DFT results

* cubic Ta<sub>2</sub>NbIr (Fm-3m, cubic), substitutional Ti on the Nb site, 1 in 8: PBEsol energy of substitution 0.2 eV
* trigonal SrBi<sub>2</sub>O<sub>6</sub> (P-31m, trigonal), (11-20) face, 11.1 Å film: PBEsol EA 6.1 eV